Ta₂Co (I4/mcm, no. 140); PBEsol + spin-orbit coupling; dimensionless electron–phonon coupling (EPC) strength λ 0.48; percentage of the electron-phonon coupling constant λ from the three lowest branches 29 %; critical temperature for superconductivity 0.89 K; anisotropic superconducting transition temperature 1.0 K; superconducting transition temperature from the McMillan formula 1.0 K; Tc (Allen-Dynes) 1.0 K [lab value: superconducting temperature 0.82 K (C16)]
Sc5Bi4Se (I4/mmm); r2SCAN; dimensionless electron–phonon coupling (EPC) strength λ 0.37; percentage of the electron-phonon coupling constant λ from the three lowest branches 27 %; critical temperature for superconductivity 0.00 K; anisotropic superconducting transition temperature 6.0 K; electronic heat capacity coefficient renormalised by electron-phonon coupling 9.3 mJ/(K² mol of formula units); density of states at the Fermi level for both spins 0.29 per eV per atom
Y₃Co₃Si₇ (Amm2, no. 38); r2SCAN; dimensionless electron–phonon coupling (EPC) strength λ 0.81; percentage of the electron-phonon coupling constant λ from the three lowest branches 47 %; critical temperature for superconductivity 5.3 K; anisotropic superconducting transition temperature 6.0 K; superconducting transition temperature from the McMillan formula 6.1 K; Tc (Allen-Dynes) 6.4 K
LiPtGa2 (Fm-3m); PBEsol + spin-orbit coupling; dimensionless electron–phonon coupling (EPC) strength λ 0.45; percentage of the electron-phonon coupling constant λ from the three lowest branches 55 %; critical temperature for superconductivity 0.44 K; anisotropic superconducting transition temperature 0.45 K; superconducting transition temperature from the McMillan formula 0.53 K; Tc (Allen-Dynes) 0.54 K
LaNi₂Si₂ (I4/mmm, no. 139); r2SCAN; dimensionless electron–phonon coupling (EPC) strength λ 0.46; percentage of the electron-phonon coupling constant λ from the three lowest branches 45 %; critical temperature for superconductivity 0.73 K; anisotropic superconducting transition temperature 0.84 K; superconducting transition temperature from the McMillan formula 0.84 K; Tc (Allen-Dynes) 0.86 K
TaB₂ (I4₁/amd, no. 141); PBEsol + spin-orbit coupling; dimensionless electron–phonon coupling (EPC) strength λ 0.69; percentage of the electron-phonon coupling constant λ from the three lowest branches 35 %; critical temperature for superconductivity 7.4 K; anisotropic superconducting transition temperature 7.6 K; superconducting transition temperature from the McMillan formula 8.7 K; Tc (Allen-Dynes) 9.1 K
Y₅GaSe₄ (I4/m, no. 87); r2SCAN; dimensionless electron–phonon coupling (EPC) strength λ 0.29; percentage of the electron-phonon coupling constant λ from the three lowest branches 10 %; critical temperature for superconductivity 0.00 K; anisotropic superconducting transition temperature 0.00 K; electronic heat capacity coefficient renormalised by electron-phonon coupling 9.4 mJ/(K² mol of formula units); density of states at the Fermi level for both spins 0.31 per eV per atom
SmPdSb₂ (P4/nmm, no. 129); r2SCAN; dimensionless electron–phonon coupling (EPC) strength λ 0.81; percentage of the electron-phonon coupling constant λ from the three lowest branches 35 %; superconducting Tc without 4f moments 3.6 K; superconducting transition temperature from an anisotropic calculation without 4f moments 3.7 K; Tc (McMillan, no 4f moments) 3.9 K; superconducting transition temperature from the Allen–Dynes equation without 4f moments 4.0 K
Cu₂HfIn (Fm3̄m, no. 225); PBEsol + spin-orbit coupling; dimensionless electron–phonon coupling (EPC) strength λ 0.29; percentage of the electron-phonon coupling constant λ from the three lowest branches 53 %; critical temperature for superconductivity 0.00 K; anisotropic superconducting transition temperature 0.00 K; electronic heat capacity coefficient renormalised by electron-phonon coupling 3.9 mJ/(K² mol of formula units); density of states at the Fermi level for both spins 0.32 per eV per atom
PdPt₂Zn₃ (P4/mmm, no. 123); PBEsol + spin-orbit coupling; dimensionless electron–phonon coupling (EPC) strength λ 0.16; percentage of the electron-phonon coupling constant λ from the three lowest branches 40 %; critical temperature for superconductivity 0.00 K; anisotropic superconducting transition temperature 0.00 K; electronic heat capacity coefficient renormalised by electron-phonon coupling 3.5 mJ/(K² mol of formula units); density of states at the Fermi level for both spins 0.22 per eV per atom
HfAsS (Immm, no. 71); PBEsol + spin-orbit coupling; dimensionless electron–phonon coupling (EPC) strength λ 0.17; percentage of the electron-phonon coupling constant λ from the three lowest branches 20 %; critical temperature for superconductivity 0.00 K; anisotropic superconducting transition temperature 0.00 K; electronic heat capacity coefficient renormalised by electron-phonon coupling 0.99 mJ/(K² mol of formula units); density of states at the Fermi level for both spins 0.12 per eV per atom
Hf₆CoBi₂ (P6̄2m, no. 189); r2SCAN; dimensionless electron–phonon coupling (EPC) strength λ 0.56; percentage of the electron-phonon coupling constant λ from the three lowest branches 46 %; critical temperature for superconductivity 1.1 K; anisotropic superconducting transition temperature 1.2 K; superconducting transition temperature from the McMillan formula 1.3 K; Tc (Allen-Dynes) 1.3 K